crystal	case	theory	remark	net Rh growth per cycle (100 °C) [atoms/nm²]
thermal (plasma-free) ALD of Rh on Rh(211), Rh(CH2CHCH2)(CO)2 + NH3 chemistry	doses: 10 Pa for 2 s then 100 Pa for 10 s, with 5 s purges	a mean-field microkinetic model on rev-vdW-DF2 (worse than guessing on published processes)	this model missed its lab check; every site acts as a step edge in the model; the precursor already loosens a ligand as it lands; the model has no sink for the precursor's carbon, so any that stays limits growth; self-limited growth, with solid C favoured	0.17